DFT results

formula; space group; system; method; remark; result
LiScS2; R-3m; (11-20) surface, 3.7 Å film; DFT-PBEsol; -; theoretical VBM–CBM gap 2.85 eV
Ni3IrGe2Si2; No. 107; (100)-oriented surface, 11.6 Å thick film; DFT-r2SCAN; doubtful: it includes the strain energy of another functional's geometry; γ_surf 1.10 J/m^2